DFT results

r2SCAN+rVV10//rev-vdW-DF2 gives the reaction Ti(N(CH3)2)2(NH3)Cl* → Ti(N(CH3)2)2(NH2)Cl* + H* on N/Ti-terminated TiN(100) (remark: the same calculation in rev-vdW-DF2 missed its lab check) an activation barrier from the adsorbed reactant of 0.71 eV. DFT-r2SCAN gives Mn at the Σ9 symmetric tilt boundary with GB plane (114) and tilt axis [1-10] in bcc Mo (substituting for Mo 1.9 Å from the boundary plane, one solute atom per 0.84 nm²) (remark: this method missed its lab check) a segregation energy from a substitutional site in bulk Mo (negative if bound) of -0.05 eV. r2SCAN+rVV10 gives Ir adatom on Ir(1 ML)/Ru(0001), pseudomorphic (remark: the added element's arrangement is assumed) a distance to the nearest Ir atom (at the easiest hop's saddle) of 2.42 Å, a height above the clean surface's outermost atom (at the easiest hop's saddle) of 1.96 Å, a Bader charge (at the easiest hop's saddle) of -0.06 e and a magnitude of its Hirshfeld spin moment (at the easiest hop's saddle) of 1.17 μB. ωB97X-D3(BJ) predicts that gaseous SnMe2(NH2)⁺ (singlet, cation of: amidodimethyltin) has a zero-point energy of 2.691 eV.